{"formula": "PtO", "sg": "P42/mmc", "case": "compare: mixture", "xc": "RPBE against the same mixture", "RPBE formation energy with respect to the mixture of competing phases [meV atom⁻¹]": 153}
{"formula": "Ag4Sb2Sr", "sg": "No. 166", "case": "compare: mixture", "xc": "RPBE against the same mixture", "RPBE formation energy with respect to the mixture of competing phases [meV atom⁻¹]": 9}
{"formula": "RuSbZr", "sg": "No. 216", "case": "compare: mixture", "xc": "RPBE against the same mixture", "RPBE formation energy with respect to the mixture of competing phases [meV atom⁻¹]": 57}
{"formula": "NiSi4", "sg": "No. 164", "case": "compare: mixture", "xc": "RPBE against the same mixture", "RPBE formation energy with respect to the mixture of competing phases [meV atom⁻¹]": 105}